{"formula": "normal C-C bond near the interface between SiO2 and the polar faces of 4H-SiC (model 4)", "case": "1.1 Å into the 4H-SiC from interface 1, the Si face, (0001), of 4H-SiC against SiO2, at a site bonded to 1 C + 3 Si", "xc": "HSE06", "remark": "one site in one model; one charge is only metastable; this method missed its lab check", "(0/-2) charge transition level above the VBM of amorphous SiO2 [eV]": 6.55, "trap level (0/-2) below EC of a-SiO2 [eV]": 0.92, "thermodynamic charge-state transition energy (-1/-2) measured from the valence band top of 4H-SiC [eV]": 3.71, "-1/-2 charge-transition level with respect to the 4H-SiC CBM, positive below it [eV]": -0.57, "(-1/-2) charge transition level above the VBM of amorphous SiO2 [eV]": 6.23, "trap level (-1/-2) below EC of a-SiO2 [eV]": 1.25}
{"formula": "interstitial H near the interface of amorphous SiO2 on amorphous InGaZnO4", "case": "0.9 Å into the amorphous InGaZnO4 from interface 1, bonded to 1 O at charge +1, bonded to 2 Ga at charge -1", "xc": "HSE06", "remark": "one site in one model; one charge is only metastable; this method missed its lab check", "(+1/-1) charge transition level above the VBM of amorphous SiO2 [eV]": 4.15, "trap level (+1/-1) below EC of a-SiO2 [eV]": 3.32}